Task: estimate the PBEsol on HSE06 geometries result for Ru on Al's site in alpha-Al2O3 (R-3c) (charge -2, spin 1/2, about C1 symmetry, nucleus: Ru with 6 O at 2.10 to 2.30 Å, part of the defect and with the most spin) (remark: this charge is never the stable one).
Answer: N↑ − N↓ in the atom's Voronoi cell 0.726 electrons

Q: What does r2SCAN-D4//ωB97X-D3(BJ) give for the gas-phase dissociative electron attachment e⁻ + RhCp(CO)(thf) → RhCp(thf)⁻ (as loosely held pieces) + CO (thf: tetrahydrofuran) (remark: not checked against measurements; a ground state's spin is unsure)?
A: The thermodynamic energy threshold E_thr at 0 K is 2.32 eV.

Q: What does HSE06-D3(BJ)//r2SCAN+rVV10 give for the etch step (*Ge)(*GeH)GeCl2 + HCl(g) → (*GeH)GeCl3 + *GeH (HCl breaking the Ge-Ge back bond; once the site has reacted with 1 HCl) on Ge(110):H (1 H per top Ge) (1.36 nm² cell) (remark: its k-points omit Γ, so the gap may be too wide)?
A: The calculated electronic gap of the starting thin slab model, counting surface states is 2.11 eV, the HOMO level of the slab before the etch step (E_vac = 0) is -5.55 eV, the LUMO level of the slab before the etch step (E_vac = 0) is -3.44 eV and the calculated energy gap E_g of the thin slab with its surface states after reaction, before product desorption is 2.24 eV.

Q: What does DD-PBE0 on HSE06 geometries give for the Hf_Al–Ge_Al complex in w-AlN (charge +1, spin 1/2, about C1 symmetry, nucleus: Hf with 4 N at 2.02 to 2.08 Å, part of the defect, 2.89 Å from the atom with the most spin) (remark: this charge is never the stable one)?
A: The N↑ − N↓ in the atom's Voronoi cell is 0.190 electrons.

Task: estimate the optB86b-vdW result for a bilayer of GaSe-type GaInSe2 (Se-Ga-In-Se from the bottom) on ZrSe2 sliding from AbC AccA to AbC BaaB stacking (sites lettered from the bottom, anions in capitals, strained to a common lattice) (remark: not checked against measurements; sensitive to the choice of valence shells).
Answer: interlayer binding energy (in AbC AccA stacking) 20.43 meV/Å², sliding barrier per unit cell out of AbC AccA stacking 22.86 meV per unit cell, sliding barrier per area out of AbC AccA stacking 1.803 meV/Å², ΔE_slide out of AbC BaaB stacking 8.07 meV per unit cell and critical interlayer shear stress to slide out of AbC AccA stacking 354 MPa

Task: estimate the r²SCAN result for the Vac_Ga–Te_As complex in zinc blende GaAs (F-43m) (charge -2).
Answer: 3-atom average of the As net atomic charge (Bader) at 2.8 Å from the defect center -0.53 e, 3-atom average of the Ga net atomic charge (Bader) at 3.2 Å from the defect center 0.64 e, 6-atom average of the Ga net atomic charge (Bader) at 4.1 Å from the defect center 0.63 e, Bader charge on a single Ga atom at 4.8 Å from the defect centre 0.64 e and 2-atom average of the Ga net atomic charge (Bader) at 4.9 Å from the defect center 0.64 e

Q: What does rev-vdW-DF2 give for SiH₄* on Si-terminated Mo₃Si(110) precovered with 8.9 Si*/nm² (1.35 nm² cell)?
A: The net adsorbate charge (Bader partitioning of the electron density) is -0.02 e, the Δφ on adsorption is -0.03 eV and the highest harmonic wavenumber of the adsorbate is 2176 cm^-1.

Q: What does PBEsol ΔSCF on r2SCAN+rVV10 geometries give for a C atom (bonded to 2 H, N and C; one of 2 alike) of intact adsorbed trimethyl(pyrrolidino)silane on Cu(111) (clean surface) (coverage 0.67 per nm²) (remark: not checked against measurements)?
A: The core-level C 1s binding-energy shift (relative to C bonded to 2 H, N and C in gaseous SiMe3(NC4H8), after adding the adsorbate-free surface's work function) is -0.78 eV.

Q: What does PBEsol ΔSCF on r2SCAN+rVV10 geometries give for an N atom (bonded to 2 C and Sn; N-C 1.44 to 1.45 Å, N-Sn 2.08 Å) of intact adsorbed Sn(NMe2)4 on hydroxyl-covered monoclinic HfO₂(-111) with OH densities of 2.3 nm⁻² (terminal) and 2.3 nm⁻² (bridging) (coverage 0.76 per nm²) (remark: its lab check passed, but had no case like this; at best metastable, as a reacted form is lower)?
A: The N 1s BE (vs. E_vac of the adsorbate-free surface, one-point calibration to experiment) is 402.50 eV.

Task: estimate the r2SCAN+rVV10 on rev-vdW-DF2 geometries result for an ordered monolayer of the carboxylic acid C12H25NO2 (R-COOH → RCOO* + ½ H2, R = 11-aminoundecyl) on unmodified silver (111) (remark: not checked against measurements; a small difference, which magnifies errors).
Answer: energy change per molecule added on taking the packing density from 3.97 to 4.63 per nm² (negative if energy is released) -1.0 eV and energy change per molecule added on taking the packing density from 4.63 to 5.56 per nm² (negative if energy is released) -2.2 eV

Q: What does ωB97M-V/C-PCM//B3LYP-D4 give for the aqueous-phase attack of H2O on the oxide of SiGe (modeled by the Ge(OH)₃-OSiH₃ cluster) with rupture of the Ge–O bond (1 further explicit water, in pure water, associative path) (remark: this method missed its lab check)?
A: The G(reactant complex) − G(separated reactants) at 25 °C is 17.4 kJ mol⁻¹, the ΔG_IM relative to the sum of the isolated reactants (adduct intermediate, T = 25 °C) is 23.8 kJ mol⁻¹, the ΔG_TS2 (Ge-O breaking + 2 H transfers, T = 25 °C, relative to the free reactants) is 79.0 kJ mol⁻¹ and the relative Gibbs energy of the post-reaction complex (25 °C, separated reactants as zero) is 27.6 kJ mol⁻¹.

Task: estimate the r2SCAN+rVV10 result for the band of the Si-N stretch of NH2 bonded to Si (2 modes per cell) at the reacting site before the step N-H* + SiMe3(NMe2) → N-SiMe3* + HNMe2 on β-Si₃N₄(10-10) (NH₂: 4.5 nm⁻², NH: 4.5 nm⁻²) (1.3 nm² cell) (remark: such values missed their lab check in r2SCAN+rVV10).
Answer: harmonic frequency ω of the band's lowest-frequency mode 810 cm^-1, harmonic wavenumber of the highest mode in the band 843 cm^-1, harmonic wavenumber ν̃ probed by a surface-normal electric field 842 cm^-1 and harmonic vibrational wavenumber for polarisation in the surface plane 832 cm^-1

Task: estimate the RPBE on rescaled r2SCAN geometries result for the V_Nb–N complex in tetragonal intermetallic NbAl₃ (I4/mmm) (N next to 5 Al) (remark: not checked against measurements).
Answer: binding energy E_b between the vacancy and the N interstitial (zero-point vibrations omitted, positive if binding is favourable) 1.24 eV and zero-point-corrected vacancy binding energy E_bind of interstitial N (ZPE from r2SCAN, positive when binding is favorable) 1.25 eV

Q: What does RPBE + harmonic transition-state theory on rescaled rev-vdW-DF2 geometries and vibrations give for outward diffusion of H at the stepped Rh(211) surface (the most weakly bound atom of an adsorbed layer of 9.9 H atoms/nm² (7 per cell), with the others left on the surface, from its most stable site up to 2.15 Å deep to that on the surface, no tunneling) (remark: not checked against measurements; the saddle leads to a state with another adatom moved)?
A: The log₁₀(k/s⁻¹) at 200 °C is 10.5, the log₁₀(k/s⁻¹) at 300 °C is 10.9 and the log₁₀(k/s⁻¹) at 400 °C is 11.2.

Q: What does r2SCAN on HSE06 geometries give for the point defect Cl_O in cubic Y₂O₃ (Ia-3) (charge 0, spin 1/2, about C1 symmetry, nucleus: O with 4 Y at 2.21 to 2.28 Å, 4.18 Å from the atom with the most spin) (remark: in a test radical the isotropic part was over 25% off the all-electron value)?
A: The Fermi contact hyperfine coupling a_iso of ¹⁷O is -16.7 MHz and the ¹⁷O anisotropic hfi parameter (A∥ − a)/2 is -4.13 MHz.

Q: What does PBE0-D3(BJ)/SMD//B3LYP-D4 give for breaking of the molybdenum-oxygen (Mo-O) bond of the MoO₃ model cluster MoO₂(OH)-OMoO₂OH by ethanedioic acid in water (3 further explicit waters, etchant at 1 mol/L, a path on which the metal first binds the new group) (remark: this method missed its lab check; no saddle was found, so a constrained structure stands in for it; includes the metal's uptake of water; the metal may hold too few waters; forms with a further bridge, which can be much lower, were left out)?
A: The Gibbs energy of the Mo–O bond-forming transition state (TS2) at 25 °C measured from the reactants at infinite separation is 33.7 kJ mol⁻¹.